Ti2TaAu2N2 [P6_3/mmc] | r2SCAN meta-GGA | atomic volume 13.2 Å3/atom
Co15V(TeO3)8F16 [P1] | r2SCAN+U | atomic volume 12.6 Å3/atom